{"compound": "Sr2Pt6AlB", "space_group": "R-3m", "method": "r²SCAN", "volume per atom [Å³/atom]": 18.5}
{"compound": "Y6ON5", "space_group": "C2/m", "method": "r²SCAN", "volume per atom [Å³/atom]": 14.5}
{"compound": "Na2CeGeTe4", "space_group": "P2/m", "method": "r2SCAN+rVV10", "volume per atom [Å³/atom]": 30.7}
{"compound": "YSc2Zn6", "space_group": "P6/mmm", "method": "r²SCAN", "volume per atom [Å³/atom]": 18.1}
{"compound": "Ba2TbO3Cl", "space_group": "P4/nmm", "method": "r²SCAN", "volume per atom [Å³/atom]": 20.7}
{"compound": "Hf2CuAuGa2", "space_group": "P3m1", "method": "r²SCAN", "volume per atom [Å³/atom]": 17.2}
{"compound": "K2TiI2Cl4", "space_group": "I4/mmm", "method": "r2SCAN+rVV10", "volume per atom [Å³/atom]": 30.4}
{"compound": "BaPd4Ga4", "space_group": "I4/m", "method": "r²SCAN", "volume per atom [Å³/atom]": 19.6}
{"compound": "HfZn2Ga5", "space_group": "C2/m", "method": "r²SCAN", "volume per atom [Å³/atom]": 16.7}
{"compound": "CeTe2", "space_group": "P4/nmm", "method": "r2SCAN+rVV10", "volume per atom [Å³/atom]": 31.0}
{"compound": "Fr3GeF7", "space_group": "P4/mbm", "method": "r²SCAN", "volume per atom [Å³/atom]": 21.1}
{"compound": "Li4InTcO6", "space_group": "C2", "method": "r²SCAN", "volume per atom [Å³/atom]": 9.7}